DFT results

| compound | system | functional | remark | result |
|---|---|---|---|---|
| amorphous Al2O3 on amorphous InGaZnO4 | added F atom (bonded to 1 Ga at 1.91 Å and 1 Zn at 2.09 Å with an angle of 115°; 2.3 Å into the amorphous InGaZnO4 from the interface) at an O vacancy with added F (charge +1; 2.3 Å into the amorphous InGaZnO4 from the interface) in a stack | HSE06 | one small model of the interface | q_F (IAO, ground state) -0.58 e |
| amorphous ternary oxide containing gallium and zinc in a mole ratio of 5 to 1 | Zn atom (bonded to 4 O at 1.92 to 2.08 Å) (the higher in coupling of 2 such), undefected host, quenched structure no. 2 | LAK on r2SCAN geometries | such values missed their lab check; a learned potential made the glass | C_Q(⁶⁷Zn) 21.9 MHz |
| splitting of adsorbed CO into carbon and oxygen adatoms on the (0001) surface of ruthenium precovered with 5.9 CO per square nanometer | A = 1.02 nm² | harmonic transition-state theory on r2SCAN+rVV10//rev-vdW-DF2 | the same calculation in rev-vdW-DF2 missed its lab check on clean surfaces' barriers; any barrier to entering the layer is left out | log10 of the reactive sticking probability at 300 °C, assuming no blocking by the layer -3.5 |
| Si(100)-(2×1), with one F on each dimer atom | reacted BCl3 (split into BCl2F (with F from the slab, with no bond to the surface) and Cl (on Si)), coverage 0.85 per nm² | r2SCAN on r2SCAN+rVV10 geometries | other products may be lower | ΔE_vac relative to the adsorbate-free surface -0.15 eV |
| gaseous InMe2(AsH3)⁻ | singlet, anion of: (arsine)dimethylindium | ωB97X-D3(BJ) | - | zero-point energy correction 2.482 eV |
| non-crystalline InGaZnO4 | Zn atom (bonded to 4 O; to 5 O without the defect; 3.06 Å from the defect) at an O vacancy (charge +2; the missing O was bonded to 2 In and 1 Ga; nearest metals Ga at 2.4 Å, In at 2.5 Å, In at 2.5 Å, Ga at 3.0 Å and Zn at 3.1 Å) | HSE06 on r2SCAN geometries | such values missed their lab check; a learned potential made the glass | C_Q(⁶⁷Zn) 31.4 MHz |
| vacant O site in amorphous Ga–Zn oxide (Ga:Zn = 1:5) | 150-atom supercell, sample 6 | r²SCAN | a learned potential made the glass; not checked against measurements; corrected for the glass's own relaxation | minimax barrier for long-range diffusion starting at the lowest-energy site, charge state +2 1.22 eV |
| In-Ga-Zn oxide (amorphous, 3:1:2 metal atomic ratio) | 11 O atoms (those within 4 Å of the defect) at an O vacancy holding one H (charge +1; as H on metal; the missing O was bonded to 3 In and 1 Zn; nearest metals Zn at 1.8 Å, In at 2.1 Å, In at 2.5 Å, In at 2.6 Å and Zn at 3.6 Å) | r²SCAN | not checked against measurements; a learned potential made the glass; without the cell's charged background, about 0.2 eV higher per unit of positive charge | average initial-state O 1s core-level binding energy shift relative to the same atoms in the defect-free structure 0.10 eV |